[r²SCAN] Ce3AsS5Cl2 in Cc: fully spin-polarised energy range at the top of the valence band = 1.37 eV, energy separation between the spin-up and spin-down conduction band minima = 0.40 eV
[r2SCAN+U] MnZr4(PO4)6 in R-3: fully spin-polarised energy range at the top of the valence band = 0.01 eV, energy separation between the spin-up and spin-down conduction band minima = 0.27 eV